Computed values

| Formula | System | Functional | Remark | Isotropic ⁶⁹Ga hyperfine coupling a [MHz] | Axial ⁶⁹Ga hyperfine coupling b (A∥ = a + 2b) [MHz] |
|---|---|---|---|---|---|
| GaN (gallium mononitride) | (Al_Ga–Mn_Ga) defect complex, charge 0, spin 2, about Cs symmetry, nucleus: Ga with 4 N at 1.95 Å, 3.18 Å from the atom with the most spin, mean of 2 alike | DD-PBE0 on HSE06 geometries | the isotropic part lacks core polarization | 15.6 | 0.87 |